DFT results

Si(001)-(2×1)-H surface, reaction SiHCl(g) + H* → SiH2Cl* (insertion in a surface bond) at a surface Si atom, surface cell area 2.36 nm²
functional: transition-state theory on rev-vdW-DF2//r2SCAN+rVV10
remark: not checked against measurements
log rate (base 10, s⁻¹ per free site) with the gas at 1 Torr as the initial state, at 800 °C: 4.3
log rate (base 10, s⁻¹ per free site) with the gas at 1 Torr as the initial state, at 1000 °C: 4.0
log10 of the surface reaction rate constant in s⁻¹, starting from the adsorbed state, at 400 °C: 11.3
log10 of the surface reaction rate constant in s⁻¹, starting from the adsorbed state, at 600 °C: 11.7
log10 of the surface reaction rate constant in s⁻¹, starting from the adsorbed state, at 800 °C: 11.9
log10 of the surface reaction rate constant in s⁻¹, starting from the adsorbed state, at 1000 °C: 12.0

OH-terminated amorphous SiO2 (4.1 OH nm⁻²), etch step (*O)2Si(OH)2 + H2O(g) → (*O)Si(OH)3 + *OH (H2O breaking the Si-O back bond; once the site has reacted with 1 H2O), at the Si atom initially coordinated to four O atoms at 1.61, 1.63, 1.63 and 1.63 Å, breaking the 1.63 Å bond, 1.45 nm² supercell
functional: transition-state theory on HSE06-D3(BJ)//r2SCAN+rVV10 with a CCSD(T) cluster correction
remark: r2SCAN+rVV10 missed its lab check on barriers; one patch of a glass that a learned potential made; one site of one small amorphous model; the surface is metastable, as it has a lower form
log10 of the rate of passage through the TS in s⁻¹ per free site from the gas-phase reactant at 1 Torr and 250 °C: -9.4
log10 of the rate of passage through the TS in s⁻¹ per free site from the gas-phase reactant at 1 Torr and 600 °C: -5.0
log10 k (k in s⁻¹, reaction from the adsorbed state, 25 °C): -17.7
log10 k (k in s⁻¹, reaction from the adsorbed state, 250 °C): -5.0
log10 k (k in s⁻¹, reaction from the adsorbed state, 600 °C): 1.7

hydrogen-passivated Si0.5Ge0.5(100)-2×1 surface with a single H bonded to every dimer atom, etch step (*Ge)2(*SiH)GeH + NF2(g) → (*Ge)2(*SiH)Ge• + NHF2(g) (NF2• taking H), 1.22 nm² supercell
functional: transition-state theory on HSE06-D3(BJ)//r2SCAN+rVV10 with a ωB97M-V cluster correction
remark: r2SCAN+rVV10 missed its lab check on barriers; one random arrangement of the alloy; semilocal DFT tends to lower or remove radicals' barriers
log10 of the rate of passage through the TS in s⁻¹ per free site from the gas-phase reactant at 1 Torr and 25 °C: -4.7
log10 of the rate of passage through the TS in s⁻¹ per free site from the gas-phase reactant at 1 Torr and 250 °C: -1.6
log10 of the rate of passage through the TS in s⁻¹ per free site from the gas-phase reactant at 1 Torr and 600 °C: 0.3
log10 k (k in s⁻¹, reaction from the adsorbed state, 25 °C): 4.1

β-Si3N4(0001) with surface group densities of 6.0 nm⁻² for NH2 and 6.0 nm⁻² for NH, etch step (*N)2(*NH)SiF + H2S(g) → (*N)2SiF(SH)···*NH2 (H2S adding across the Si-N back bond (to *NH)), 1.50 nm² supercell
functional: transition-state theory on r2SCAN+rVV10
remark: this method missed its lab check on barriers
log10 of the rate of passage through the TS in s⁻¹ per free site from the gas-phase reactant at 1 Torr and 25 °C: -17.9
log10 of the rate of passage through the TS in s⁻¹ per free site from the gas-phase reactant at 1 Torr and 250 °C: -9.6
log10 of the rate of passage through the TS in s⁻¹ per free site from the gas-phase reactant at 1 Torr and 600 °C: -5.1
log10 k (k in s⁻¹, reaction from the adsorbed state, 25 °C): -12.8
log10 k (k in s⁻¹, reaction from the adsorbed state, 250 °C): -2.7
log10 k (k in s⁻¹, reaction from the adsorbed state, 600 °C): 2.6